Calculations on the reaction Ru(EtCp)* + H2 → RuH* + EtCpH on a-HfO2 at 6.7 OH nm⁻² with surface-bound O-Ru(EtCp)* from the Ru(EtCp)(dmpd) + O-H* ligand-exchange step with Hdmpd elimination (10 Pa gas pressure, 1.19 nm² cell) with transition-state theory on r²SCAN+rVV10 (remark: not checked against measurements; from a constrained structure, not a true saddle; one patch of a glass that a learned potential made; the reference surface relaxed to a lower form; with estimated vibrations) yield a log10 of the net turnover frequency in s⁻¹ at 150 °C, neglecting competing reactions of -28.5, a log10 of the net turnover frequency in s⁻¹ at 250 °C, neglecting competing reactions of -21.6, a log10 of the net turnover frequency in s⁻¹ at 350 °C, neglecting competing reactions of -16.9 and a log10 of the net turnover frequency in s⁻¹ at 450 °C, neglecting competing reactions of -13.5.
Calculations on the reaction O-H* + MoCl5 → O-MoCl4* + HCl on hydroxylated (0001) surface of wurtzite ZnO with 5.6 bridging OH groups per nm² (lateral cell area: 1.08 nm²) with r²SCAN+rVV10 (remark: this method missed its lab check on barriers; a higher saddle may lie on the way; includes a rearrangement of the surface; the polar slab has an unscreened field; the saddle may be that of another motion) yield a barrier height measured from the adsorbed state of 1.65 eV.